r2SCAN + Landauer transport gives the (110)-oriented bcc Mo/CsCl-type RuSi heterojunction (listed from the bottom up, matched at 11:6 surface cells, strained by up to 1.8%, each crystal's close-packed rows turned from the last one's by 9°) (remark: this method missed its lab check on sharp joins of pure metals; an idealized interface) a specific resistance of 3.93 fΩ m², a mean electron reflection probability (incident from the lower Mo) of 85.4 %, a mean electron reflection probability (incident from the upper RuSi) of 52.9 % and a Landauer conductance per area of 0.1757 ×10¹⁵ S/m². PBEsol + Landauer transport predicts that the junction with 2 monolayers of bcc W(110) between two fcc Cu(111) electrodes (listed from the bottom up, matched at 9:7:9 surface cells, strained by up to 1.7%, each crystal's close-packed rows turned from the last one's by 7° then 7°, the two leads aligned) (remark: the same calculation in r2SCAN missed its lab check on sharp joins of pure metals; an idealized interface) has a specific resistance of 0.733 fΩ m², a mean electron reflection probability of 44.9 % and a Landauer conductance per area of 0.6131 ×10¹⁵ S/m². HSE06 on r2SCAN geometries (VASP) gives Cd substituting for B at the (111) coherent twin boundary in boron phosphide (F-43m) (a rotation twin, charge -1, relative to its site in the bulk on the polar fault's lower-energy side) (remark: not checked against measurements; uncertain by about 0.005 eV from the potential step across the fault) a site energy (1.0 Å from the fault's middle towards the anion face, in hexagonal stacking) of -0.186 eV and a site energy (1.6 Å from the fault's middle towards the cation face, in cubic stacking) of -0.176 eV. optB88-vdW//rev-vdW-DF2 predicts that Ta(NH3)Br* → Ta(HBr)(NH2)* on the N-terminated ε-TaN(10-11) surface (remark: this method puts whole depositions too far uphill) has a reaction energy (each species adsorbed separately) of 1.49 eV. rev-vdW-DF2 predicts that an isolated Zn adatom on the bare TiN(100) surface (remark: the same calculation in r2SCAN+rVV10 missed its lab check on barriers; the program warned about an electronic state) has a hopping diffusion barrier in the easiest direction of 0.028 eV. PBEsol on rescaled r2SCAN geometries gives interstitial H in Cu (Fm-3m) (most stable site, H next to 6 Cu, H taken from H2 gas) a solution energy (without zero-point energy) of 0.29 eV and a solution energy (with zero-point energy from r2SCAN) of 0.30 eV. DD-PBE0 on HSE06 geometries gives V_Si in hafnium silicate (I4_1/amd) (charge -2, spin 1, about C2 symmetry, nucleus: Hf with 8 O at 2.05 to 2.27 Å, 2.05 Å from the atom with the most spin, mean of 2 alike) (remark: this charge is never the stable one) a net spin on the atom (in its Voronoi cell) of -0.004 electrons. ωB97M-V/SMD//B3LYP-D4 with no outer waters gives [Hf(C2H3O2)(OH)5]2- in aqueous media (distorted pentagonal bipyramidal, singlet, ligand bound by 2 carboxyl O; ligand, in any protonation state: acetate) a Wiberg bond order from Hf to the ligand's carboxyl O of 0.26, a lowest Wiberg bond order from Hf to hydroxide of 0.61 and a highest Wiberg bond order from Hf to hydroxide of 0.67. HSE06 on r2SCAN+rVV10 geometries gives α-PbO2-type TiO2 with 2 Bi for Ti and 1 O vacancy in 8 formula units (lowest arrangement found, stress-free, space group P1) (remark: not checked against measurements; the α-PbO2-type cell is probably only metastable; the α-PbO2-type cell is partly reconstructed; the α-PbO2-type cell's phonons weren't tested) a calculated band gap of 3.64 eV. LAK on r2SCAN geometries predicts that crystalline InAs (F-43m) containing 6.25 Be_In impurities per hundred In sites (1.1×10²¹ cm⁻³) (periodic array of neutral dopants, at the undoped r2SCAN+rVV10 lattice, no spin-orbit coupling) (remark: not checked against measurements) has a number of free holes per dopant of 1. harmonic transition-state theory on r2SCAN+rVV10//rev-vdW-DF2 predicts that the elementary step MoHO2Br* + H* → MoO2Br* + H2* on Mo(110) (remark: the same calculation in rev-vdW-DF2 missed its lab check on barriers) has a log10 of the forward rate constant in s⁻¹ (200 °C, per site at unit coverages) of 0.5, a log10 of the forward rate constant in s⁻¹ (300 °C, per site at unit coverages) of 2.8, a log10 of the forward rate constant in s⁻¹ (400 °C, per site at unit coverages) of 4.5 and a log10 of the backward rate constant in s⁻¹ (300 °C, per site at unit coverages) of 10.2. r2SCAN+rVV10 predicts that vacancy-compensated Ca-doped Pca2₁ ZrO2, Ca on 3.12% of cation sites and vacancies on 1.56% of O sites (clamped to the polar phase's (001) plane at +1% biaxial strain, in its own lowest orientation, one quasi-random Zr31CaO63 cell) has a volume per cation site of 34.34 Å³ and a mean in-plane stress (positive if tensile) of 2.2 GPa. r2SCAN predicts that an In atom (neighbours O at 2.08, 2.10, 2.18 and 2.35 Å; H at 1.78 Å; nearest metal Zn at 3.07 Å; 1.78 Å from the defect) at an O vacancy holding one H (charge 0; as H on metal; the missing O was bonded to 2 In and 2 Zn; nearest metals In at 2.0 Å, Zn at 2.0 Å, In at 2.2 Å, Zn at 2.7 Å and Ga at 3.6 Å) in amorphous 5:1:6 indium-gallium-zinc oxide (remark: not checked against measurements; a learned potential made the glass; this method's Ga and In couplings were 30 to 70% too small in two measured radicals; the isotropic part lacks core polarization; this form is never the stable one in HSE06) has an isotropic ¹¹⁵In hyperfine coupling of -115 MHz, a principal ¹¹⁵In hyperfine value (smallest in size) of -97.0 MHz, a principal ¹¹⁵In hyperfine value (middle in size) of -121 MHz and a principal ¹¹⁵In hyperfine value (largest in size) of -127 MHz. harmonic transition-state theory on r2SCAN+rVV10//rev-vdW-DF2 predicts that the reaction SiH3CH3* → SiH2CH3* + H* on Ru/Si-terminated CsCl-type RuSi(110) (remark: the same calculation in rev-vdW-DF2 missed its lab check on barriers; it probably has a faster way to split) has a log10 of the forward rate constant in s⁻¹ (200 °C) of 9.1, a log10 of the forward rate constant in s⁻¹ (300 °C) of 9.9, a log10 of the forward rate constant in s⁻¹ (400 °C) of 10.4, a log10 of the backward rate constant in s⁻¹ (300 °C, per site at unit coverages) of 9.9 and a log10 of the reaction probability per collision from the gas (300 °C) of 0.0. r2SCAN on HSE06 geometries gives Ge_Si-O_N in beta-silicon nitride (charge 0, spin 1/2, on the N site with 3 Si at a mean 1.73 Å, about Cs symmetry, nucleus: N with 3 Si at 1.75 to 1.76 Å, 2.55 Å from the atom with the most spin) (remark: this charge is never the stable one; in a test radical the isotropic part was over 25% off the all-electron value) an isotropic ¹⁴N hyperfine coupling a of 8.61 MHz and an axial ¹⁴N hyperfine coupling b (A∥ = a + 2b) of 3.74 MHz. PBEsol + Boltzmann transport with a constant mean free path predicts that NaLi5Sn4 (R3m) (r2SCAN structure) (remark: not checked against measurements) has a transverse orbital magnetoresistance Δρ/ρ (averaged over three axes, with field times mean free path at 100 T nm) of 2.6 %, a transverse orbital magnetoresistance Δρ/ρ (averaged over three axes, with field times mean free path at 1000 T nm) of 59 %, a longitudinal orbital magnetoresistance Δρ/ρ (averaged over three axes, with field times mean free path at 100 T nm) of 1.4 % and a longitudinal orbital magnetoresistance Δρ/ρ (averaged over three axes, with field times mean free path at 1000 T nm) of 23 %. ωB97X-D3(BJ) gives gaseous BMe2(SMe) (name: (methanethiolato)dimethylborane) a zero-point energy of 3.199 eV. ωB97M-V/SMD//B3LYP-D4 gives the intermediate in the aqueous cleavage of the Si-O bond of Si(OH)3-OAl(OH)3⁻ (a cluster model of a silicate of Al) by F⁻ (3 further explicit waters, etchant at 1 mol/L, associative path; at this point: adduct) (remark: continuum solvation is poor at so high a charge) a Si-O Wiberg bond order (bond to the leaving group) of 0.75, an intrinsic atomic orbital charge on the central Si of 1.88 e, an intrinsic atomic orbital charge on the leaving O of -1.08 e and a Si-F Wiberg bond order (new bond) of 0.36. r2SCAN predicts that a free-standing 0.8 nm thick (0001) film of MoP (P-6m2) (5 atomic layers, both faces Mo-terminated, with 5.5 H atoms/nm² adsorbed in an ordered layer on the top face) (remark: this method missed its lab check on elements' work functions; magnetic here, unlike the bulk, perhaps spuriously) has a work function (mean of the top and bottom faces) of 4.14 eV. RPBE predicts that Si_Ge-H_i in diamond-cubic germanium (Fd-3m) (at the measured lattice, charge -1, C3v symmetry, local vibrational mode: the 3rd highest of 3, 2-fold degenerate) (remark: the cell may be too small) has a harmonic wavenumber (64-site cell, one k-point) of 409 cm-1. r2SCAN gives an O atom (bonded to 4 Zn; 3.55 Å from the defect) at an O vacancy holding two H (charge +2; as one H on metal and a hydroxyl; the missing O was bonded to 4 Zn; nearest metals Zn at 2.0 Å, Zn at 2.3 Å, Zn at 2.3 Å, Zn at 2.3 Å and Zn at 3.5 Å) in amorphous 1:1:4 indium-gallium-zinc oxide (remark: not checked against measurements; a learned potential made the glass; without the cell's charged background, about 0.2 eV higher per unit of positive charge; with the core hole its sign may differ) an initial-state O 1s binding-energy shift (relative to its element's mean in the defect-free film) of 0.20 eV and an initial-state O 1s binding-energy shift (relative to the same atom without the defect) of 0.16 eV. PBEsol predicts that Ca migration by the interstitial mechanism in monoclinic HfO2 (P21/c) (path: the lowest for long-range travel within one plane, charge +2) (remark: a rival form or path lies close; not checked against measurements) has a lowest principal value of the saddle's elastic dipole less the ground state's orientation average (positive if it expands the crystal) of 5.2 eV, a middle principal value of the saddle's elastic dipole less the ground state's orientation average (positive if it expands the crystal) of 10.1 eV and a highest principal value of the saddle's elastic dipole less the ground state's orientation average (positive if it expands the crystal) of 11.7 eV. HSE06 on r2SCAN geometries gives a Zn atom (bonded to 5 O and 1 H; to 6 O without the defect; 2.12 Å from the defect) at an O vacancy holding one H (charge +1; as H on metal; the missing O was bonded to 1 Ga and 3 Zn; nearest metals Ga at 1.7 Å, Zn at 2.1 Å, Zn at 2.1 Å, Zn at 2.3 Å and Ga at 3.0 Å) in amorphous In-Ga-Zn oxide (In:Ga:Zn = 1:3:2) (remark: such values missed their lab check; a learned potential made the glass) a quadrupole coupling C_Q of ⁶⁷Zn of 14.3 MHz. HISS predicts that a regular Si-O bond near the interface of amorphous SiO2 on amorphous InGaZnO4 (model 2) (2.1 Å into the amorphous SiO2 from interface 1, total charge 0, reaction: Si-O + HF → Si-F + H-O) (remark: one path at one site in one model; may include a change elsewhere in the stack; not checked against measurements) has an energy of the initial state relative to the neutral site alone and HF in the gas of 0.03 eV, an energy of the transition state relative to the neutral site alone and HF in the gas of 2.00 eV and an energy of the final state relative to the neutral site alone and HF in the gas of 1.17 eV. B2GP-PLYP-D3(BJ)//ωB97X-D3(BJ) gives the gas-phase dissociative ionization e⁻ + Sn(OH)(dmap) → Sn(dmap) + OH⁺ + 2 e⁻ (dmap: 1-dimethylamino-2-propoxo) (remark: not checked against measurements) a thermochemical threshold energy at 0 K of 17.07 eV. rev-vdW-DF2 predicts that CCHC adsorbed on Rh(111) precovered with 7.9 O per nm² (1.01 nm² cell) (remark: the layer rearranges into a higher form than its reference, and a lower one may exist; the search may have missed a lower arrangement of the layer) has a net Bader charge on the adsorbate of -0.47 e, a work function change on adsorption of -0.45 eV and a highest harmonic wavenumber of the adsorbate of 3054 cm-1. r2SCAN gives interstitial Ru in Cu2O (Pn-3m) (remark: the spin is unsure; a lower state may be missing; the guest may have taken a host atom's site) a unpaired electrons (charge 0) of 2 and a local moment on the Ru atom (charge 0, in its PAW sphere) of 1.61 μB. r2SCAN predicts that the interstitial-substitutional C-O pair, with O replacing Ir and displaced from the ideal lattice site, in iridium (Fm-3m) (108-site supercell, 2.68 Å apart, sharing no host neighbours, C beside 5 Ir, O beside 3 Ir) (remark: not checked against measurements; may include binding to the vacancy beside O; the interaction reaches far, so further shells and periodic images may matter) has a binding energy (positive if they attract) of 1.140 eV. ωB97X-D3(BJ) gives the product complex for the gas-phase ligand-exchange reaction Si(OCH3)4 + AlH3 → SiH(OCH3)3 + AlH2(CH3O) (singlet) a Al-O distance (bond that the reaction forms) of 1.80 Å and a Al-O Mayer bond order (bond that the reaction forms) of 0.71. B2GP-PLYP-D3(BJ)//ωB97X-D3(BJ) gives the gas-phase dissociative ionization e⁻ + AlMe2(NiPr2) → AlMe(NiPr2) + CH3⁺ + 2 e⁻ (remark: not checked against measurements) a thermochemical threshold energy at 0 K of 13.25 eV. RPBE gives Nb lattice-matched in-plane to an Ag(111) substrate (remark: the same calculation in r2SCAN+rVV10 missed its lab check on wetting) an energy per atom to add monolayer 1 from the unstrained bulk metal (negative if it wets) of 1.28 eV, an energy per atom to add monolayer 2 from the unstrained bulk metal of -0.18 eV, an energy per atom to add monolayer 3 from the unstrained bulk metal of 0.11 eV, a change in surface energy from the first monolayer, against the bulk metal of 2.67 J/m², a binding energy per atom of the first monolayer against free atoms (positive if bound) of 5.11 eV and an energy per atom to bury the first monolayer under the substrate's top layer of -0.62 eV. ωB97X-D3(BJ) gives gaseous ZrCl2(NEtMe)⁻ (singlet, anion of: dichloro(ethylmethylamido)zirconium) a zero-point energy of 3.043 eV.